Calculations on the reaction Si-CH3 + CH3OH → Si-OCH3 + CH4 of one molecule with one Si-CH3 bond in Si$_{27}$C$_{18}$O$_{45}$H$_{54}$ model of porous organosilicate glass (SiCOH) with two methyls for every three silicon atoms (one representative site, d(Si–C) = 1.84 Å, attacked Si bound to 3 O + 1 C, leaving C to 3 H + 1 Si, ∠Si–C–X = 109°, 111°, 112°) with rev-vdW-DF2 on r2SCAN+rVV10 geometries (remark: barely checked against measurements; the glass is a bond-switching model; probably about 0.2 eV too low, to judge by coupled cluster on molecules) yield a transition-state energy (relative to the free gas and the empty glass) of 1.65 eV and an activation barrier (from the molecule's lowest state beside the bond) of 2.16 eV.
With rev-vdW-DF2 on r2SCAN+rVV10 geometries, we obtain for the reaction Si-F + H2S → Si-SH + HF of one molecule with one Si-F bond in FSG dielectric (SiOF) with [F] = 7 at.% (Si$_{36}$F$_8$O$_{68}$) (single 1.58 Å bond chosen as typical, d(Si–F) = 1.58 Å and d(Si–O) = 1.60, 1.62, 1.62 Å at the attacked Si, leaving F coordinated to 1 Si) (remark: barely checked against measurements; the glass is a bond-switching model; probably about 0.2 eV too low, to judge by coupled cluster on molecules) a transition-state energy (relative to the free gas and the empty glass) of 1.66 eV and an activation barrier (from the molecule's lowest state beside the bond) of 2.07 eV.
With r2SCAN on r2SCAN+rVV10 geometries, we obtain for the reaction Si-O + H2S → Si-SH + H-O of one molecule with one Si-O bond in amorphous SiO$_2$ with one OH group per six Si atoms (Si$_{36}$O$_{75}$H$_6$ model) (single 1.61 Å bond picked for low TS energy, attacked Si 4-fold coordinated by O, leaving O 2-fold coordinated by Si, bond angle at that O 140°) (remark: barely checked against measurements; the glass is a bond-switching model; probably about 0.2 eV too low, to judge by coupled cluster on molecules; the highest of 2 saddles) a transition-state energy (relative to the free gas and the empty glass) of 1.38 eV and an activation barrier (from the molecule's lowest state beside the bond) of 1.58 eV.
With r2SCAN+rVV10, we obtain for the etch step (*NH)2(*O)SiF + HCl(g) → (*NH)2SiClF + *OH (HCl breaking the Si-O back bond) on amorphous Si$_2$N$_2$O surface with 1.7 NH$_2$/nm², 3.4 OH/nm² and 3.4 NH/nm² (at the Si initially coordinated to one F (1.59 Å), one O (1.64 Å) and two N (1.69, 1.71 Å), cleavage of its 1.64 Å bond, 1.18 nm² surface cell) (remark: this method missed its lab check on barriers; a higher saddle may lie on the way; its edge-sharing tetrahedra may be unusually reactive; one patch of a glass that a learned potential made; one site of one small amorphous model; the surface is metastable, as it has a lower form) a transition-state energy (relative to the separated reactants) of 0.97 eV and a reverse barrier of 1.16 eV.
Calculations on the reaction Ge-Se + HCl → Ge-Cl + H-Se of one molecule with one Ge-Se bond in a-GeSe (site-averaged over 3 representative bonds) with r2SCAN on r2SCAN+rVV10 geometries (remark: barely checked against measurements; a learned potential made the glass; probably about 0.2 eV too low, to judge by coupled cluster on molecules; many such bonds gave no path; at some sites the attacked bond doesn't fully break; at some sites a higher saddle may lie on the way) yield a transition-state energy (relative to the free gas and the empty glass) of 1.31 eV and an activation barrier (from the molecule's lowest state beside the bond) of 0.87 eV.
Calculations on the reaction Zn-O + H2 → Zn-H + H-O of one molecule with one Zn-O bond in a-InGaZnO$_4$ (single typical site, bond length 2.05 Å, first shell of target Zn: 5 O, of leaving O: 2 In and 2 Zn, angles to the bond at O: 94°, 101°, 118°) with PBE0-D3(BJ) on r2SCAN+rVV10 geometries (remark: barely checked against measurements; a learned potential made the glass; probably about 0.2 eV too low, to judge by coupled cluster on molecules; the search is unsure in glasses with a metal; reducing the cations instead may be far more favourable) yield a transition-state energy (relative to the free gas and the empty glass) of 1.58 eV and an activation barrier (from the molecule's lowest state beside the bond) of 0.39 eV.
Calculations on the etch step Cl(g) → Cl (on its neighbour Si), with the surface's Si-Si parted (the first reaction of Cl• near the C-Si back bond of (*Si)2CCl2; once the site has reacted with 1 Cl2; C in place of the reacting Si atom) on Si(100)-(2×1), with one Cl on each dimer atom (1.18 nm² cell) with rev-vdW-DF2//r2SCAN+rVV10 (remark: r2SCAN+rVV10 missed its lab check on barriers; a lower path may exist; another bond may react more easily; includes the strain of a crowded layer; its electronic state is in doubt; semilocal DFT tends to lower or remove radicals' barriers; the etchant has already bound at the start; the path was followed in a higher electronic state; the saddle may be that of another motion; without the halogen atom's spin-orbit coupling) yield a transition-state energy (relative to the separated reactants) of -0.36 eV.
Calculations on the reaction Si-O + HBr → Si-Br + H-O of one molecule with one Si-O bond in borophosphosilicate glass with a 3:2:14 molar ratio of boron to phosphorus to silicon (model composition Si$_{28}$B$_6$P$_4$O$_{75}$) (for cleavage of one 1.6 Å bond chosen for its low final-state energy, with attack on Si bound to 4 O and the leaving-group O joining 1 B and 1 Si at 140°) with rev-vdW-DF2 on r2SCAN+rVV10 geometries (remark: barely checked against measurements; the glass is a bond-switching model; probably about 0.2 eV too low, to judge by coupled cluster on molecules) yield a transition-state energy (relative to the free gas and the empty glass) of 1.43 eV and an activation barrier (from the molecule's lowest state beside the bond) of 1.67 eV.
With HSE06-D3(BJ)//r2SCAN+rVV10 with a ωB97M-V cluster correction, we obtain for the etch step (*O)SiF3 + Cl(g) → *O• + SiClF3(g) (Cl• breaking the last Si-O back bond, from the Si side; once the site has reacted with 2 HF) on α-cristobalite SiO$_2$(101) with 4.9 F atoms per nm² (simulation cell with a 1.63 nm² cross-section parallel to the surface) (remark: r2SCAN+rVV10 missed its lab check on barriers; semilocal DFT tends to lower or remove radicals' barriers; without the halogen atom's spin-orbit coupling) a transition-state energy (relative to the separated reactants) of 1.59 eV.
With r2SCAN on r2SCAN+rVV10 geometries, we obtain for the reaction Si-O + H2 → Si-H + H-O of one molecule with one Si-O bond in Si$_{44}$O$_{66}$ model of amorphous SiOₓ with x = 1.5 (representative scissile bond of 1.6 Å, attacked Si center 4-fold coordinated by O, departing O 2-fold by Si with a bond angle of 156°) (remark: barely checked against measurements; the glass is a bond-switching model; probably about 0.2 eV too low, to judge by coupled cluster on molecules; the attacked bond doesn't fully break; a higher saddle may lie on the way) a transition-state energy (relative to the free gas and the empty glass) of 2.64 eV and an activation barrier (from the molecule's lowest state beside the bond) of 2.34 eV.
With PBE0-D3(BJ) on r2SCAN+rVV10 geometries, we obtain for the reaction Si-N + HBr → Si-Br + H-N of one molecule with one Si-N bond in Si$_{40}$O$_{40}$N$_{18}$C$_{10}$H$_{14}$ model of amorphous SiOCN with 11 at.% hydrogen (for one 1.75 Å Si–N bond giving a low transition state and a low product, where the attacked Si has 2 O and 2 N nearest neighbours and the leaving N has 3 Si at 125° and 126° to the bond) (remark: barely checked against measurements; the glass is a bond-switching model; probably about 0.2 eV too low, to judge by coupled cluster on molecules; the highest of 2 saddles) a transition-state energy (relative to the free gas and the empty glass) of 0.21 eV and an activation barrier (from the molecule's lowest state beside the bond) of 0.84 eV.
Calculations on the etch step *NH + HBr(g) → Br (held as an anion, near the surface but with no covalent bond to it) + *NH-H (HBr splitting its H-Br bond) on GaN(10$\bar{1}$0) with each topmost Ga capped by one NH$_2$ and each topmost N by one H (computational cell spanning 0.99 nm² in the surface plane) with rev-vdW-DF2//r2SCAN+rVV10 (remark: not checked against measurements; a barrierless path may exist; a higher saddle may lie on the way; a lower path may exist; the saddle covers only a later part of the step; the saddle may be that of another motion) yield a transition-state energy (relative to the separated reactants) of 0.58 eV and an overall barrier (largest rise from any state to a later one) of 2.16 eV.
Calculations on the reaction B-N + CH3OH → B-OCH3 + H-N of one molecule with one B-N bond in amorphous SiBCN with 8% H (modelled as Si28B24N54C8H10) (at one 1.44 Å bond picked as typical, with the attacked B bonded to 2 N and 1 C, and the leaving N to 2 B and 1 Si at angles of 117° and 121° to the bond) with PBE0-D3(BJ) on r2SCAN+rVV10 geometries (remark: barely checked against measurements; the glass is a bond-switching model; this glass's gap and easiest reactions may be those of defects; probably about 0.2 eV too low, to judge by coupled cluster on molecules; the attacked bond doesn't fully break; counted from a lower form of the glass) yield a transition-state energy (relative to the free gas and the empty glass) of 1.15 eV.
With PBE0-D3(BJ) on r2SCAN+rVV10 geometries, we obtain for the reaction Si-N + HCl → Si-Cl + H-N of one molecule with one Si-N bond in SiN:H (Si-rich, amorphous, H content 13 at.%, model Si$_{52}$N$_{56}$H$_{16}$) (one site selected as typical, initial bond length 1.75 Å, attacked Si linked to 1 H and 3 N, leaving-group N to 3 Si at 108° and 133° to the bond being broken) (remark: barely checked against measurements; the glass is a bond-switching model; probably about 0.2 eV too low, to judge by coupled cluster on molecules; the highest of 2 saddles) a transition-state energy (relative to the free gas and the empty glass) of 1.76 eV and an activation barrier (from the molecule's lowest state beside the bond) of 0.77 eV.
Calculations on the reaction Zn-O + H2 → Zn-H + H-O of one molecule with one Zn-O bond in a-ZnSnO$_3$ (lowest among the bonds of this kind examined) with r2SCAN+rVV10 (remark: barely checked against measurements; a learned potential made the glass; probably about 0.2 eV too low, to judge by coupled cluster on molecules; the search is unsure in glasses with a metal; reducing the cations instead may be far more favourable; the molecule may have easier ways to react; includes a lasting rearrangement of the glass) yield a transition-state energy (relative to the free gas and the empty glass) of 0.76 eV.
With r2SCAN on r2SCAN+rVV10 geometries, we obtain for the reaction Si-CH3 + H2S → Si-SH + CH4 of one molecule with one Si-CH3 bond in organosilicate glass (SiCOH) with one methyl group to three Si (modelled as Si30C10O55H30) (at one 1.84 Å bond picked as typical, with the attacked Si bonded to 3 O and 1 C, and the leaving C to 3 H and 1 Si at angles of 107°, 113° and 114° to the bond) (remark: barely checked against measurements; the glass is a bond-switching model; probably about 0.2 eV too low, to judge by coupled cluster on molecules) a transition-state energy (relative to the free gas and the empty glass) of 2.54 eV and an activation barrier (from the molecule's lowest state beside the bond) of 2.73 eV.
Calculations on the reaction Si-C + H2S → Si-SH + H-C of one molecule with one Si-C bond in Si$_{32}$C$_{16}$O$_{48}$H$_{32}$ model of organosilicate glass (SiCOH) in which one bridge in four is CH$_2$ (a single 1.87 Å bond, picked for its low TS energy, between the attacked Si (bound to 2 O, 2 C) and the leaving C (bound to 2 H, 2 Si, angles to the bond 109°, 110°, 111°)) with rev-vdW-DF2 on r2SCAN+rVV10 geometries (remark: barely checked against measurements; the glass is a bond-switching model; probably about 0.2 eV too low, to judge by coupled cluster on molecules) yield a transition-state energy (relative to the free gas and the empty glass) of 1.78 eV and an activation barrier (from the molecule's lowest state beside the bond) of 2.36 eV.
With PBE0-D3(BJ) on r2SCAN+rVV10 geometries, we obtain for the reaction Si-Si + CH3OH → Si-OCH3 + H-Si of one molecule with one Si-Si bond in hydrogenated amorphous silicon carbide (a-SiC:H, 42 at.% H, Si$_{40}$C$_{44}$H$_{60}$ cell) (lowest among the bonds of this kind examined) (remark: barely checked against measurements; the glass is a bond-switching model; probably about 0.2 eV too low, to judge by coupled cluster on molecules) a transition-state energy (relative to the free gas and the empty glass) of 1.30 eV.
Calculations on the reaction As-As + HCl → As-Cl + H-As of one molecule with one As-As bond in a-As$_2$Se$_3$ (at one 2.53 Å bond picked for a low product, with the attacked As bonded to 2 Se and 1 As, and the leaving As to 1 Se and 2 As at angles of 85° and 95° to the bond) with rev-vdW-DF2 on r2SCAN+rVV10 geometries (remark: barely checked against measurements; a learned potential made the glass; probably about 0.2 eV too low, to judge by coupled cluster on molecules) yield a transition-state energy (relative to the free gas and the empty glass) of 1.12 eV and an activation barrier (from the molecule's lowest state beside the bond) of 1.10 eV.
With r2SCAN on r2SCAN+rVV10 geometries, we obtain for the reaction Al-N + NH3 → Al-NH2 + H-N of one molecule with one Al-N bond in a-Al$_3$O$_3$N (at one 1.88 Å bond picked for a low transition state and for a low product, with the attacked Al bonded to 4 O and 1 N, and the leaving N to 4 Al at angles of 89°, 109° and 110° to the bond) (remark: barely checked against measurements; a learned potential made the glass; other bonds change too; probably about 0.2 eV too low, to judge by coupled cluster on molecules; the search is unsure in glasses with a metal; the attacked bond doesn't fully break) a transition-state energy (relative to the free gas and the empty glass) of 1.57 eV.
With rev-vdW-DF2//r2SCAN+rVV10, we obtain for the etch step (*Ge)SiI3 + H(g) → *Ge• + SiHI3(g) (H• breaking the last Si-Ge back bond, from the Si side) on slab of Ge(111) whose top-layer atoms are each capped with one H (computational cell spanning 1.25 nm² in the surface plane) (remark: r2SCAN+rVV10 missed its lab check on barriers; a lower path may exist; any barrier to the etchant's arrival is left out; for an etchant aimed at that atom, though a free one may go elsewhere; semilocal DFT tends to lower or remove radicals' barriers) a transition-state energy (relative to the separated reactants) of -1.02 eV, a reverse barrier (from the adsorbed products) of 0.40 eV and an overall barrier (largest rise from any state to a later one, desorption included) of 0.47 eV.
Calculations on the etch step (*N)3Si(NH2) + HF(g) + H2O(g) → (*N)3SiF + H2O(g) + NH3(g) (HF replacing NH2, with H2O as the proton's relay) on NH$_2$/NH-terminated β-Si$_3$N$_4$(10$\bar{1}$0) (4.5 NH$_2$/nm², 4.5 NH/nm²) (computational cell spanning 1.32 nm² in the surface plane) with r2SCAN+rVV10 (remark: this method missed its lab check on barriers) yield a transition-state energy (relative to the separated reactants) of -0.95 eV and a reverse barrier (from the adsorbed products) of 1.10 eV.
With PBE0-D3(BJ) on r2SCAN+rVV10 geometries, we obtain for the reaction Ti-O + NH3 → Ti-NH2 + H-O of one molecule with one Ti-O bond in a-TiSi$_2$O$_6$ (lowest among the bonds of this kind examined) (remark: barely checked against measurements; a learned potential made the glass; probably about 0.2 eV too low, to judge by coupled cluster on molecules; the search is unsure in glasses with a metal; a higher saddle may lie on the way) a transition-state energy (relative to the free gas and the empty glass) of 0.13 eV.
With PBE0-D3(BJ) on r2SCAN+rVV10 geometries, we obtain for the reaction Si-O + HCl → Si-Cl + H-O of one molecule with one Si-O bond in Si$_{40}$O$_{70}$ model of amorphous SiOₓ with x = 1.75 (lowest among the bonds of this kind examined) (remark: barely checked against measurements; the glass is a bond-switching model; probably about 0.2 eV too low, to judge by coupled cluster on molecules) a transition-state energy (relative to the free gas and the empty glass) of 0.28 eV.